Computed values

r²SCAN run on AgMg2AlSe4 (space group I-42m), (110) surface finished: surface energy = 0.5 J/m2
r²SCAN run on PbO2 (space group Pnma), (0 0 1) surface finished: surface energy = 0.6 J/m2
r2SCAN+rVV10 run on ZnGa2GeN4 (space group I-42m), (110) surface finished: surface energy = 2.2 J/m2
r²SCAN run on MnFeAs (space group P-62m), (20-21) surface finished: surface energy = 1.0 J/m2
r2SCAN+rVV10 run on SnGe7 (space group P-43m), (1 0 0) surface finished: surface energy = 1.1 J/m2
r²SCAN run on Nb12InSn3 (space group Pmmm), (1 0 3) surface finished: surface energy = 2.1 J/m2
r²SCAN run on Ti5Al2Sn (space group I4/mmm), (1 1 2) surface finished: surface energy = 1.8 J/m2
r²SCAN run on Nb15AgB16 (space group Cmm2), (241) surface finished: surface energy = 2.9 J/m2